DFT results

1. Ba<sub>3</sub>(AsO<sub>4</sub>)<sub>2</sub> (barium orthoarsenate) [R-3m], face: (0 0 1): r²SCAN, with faces that PET-OMat relaxed and DFT didn't formation energy of a 5 nm particle, from slabs that a learned potential alone relaxed -2.460 eV per atom
2. silicon-I: r²SCAN, with faces that PET-OMat relaxed and DFT didn't formation energy of a 5 nm particle, from slabs that a learned potential alone relaxed 0.215 eV per atom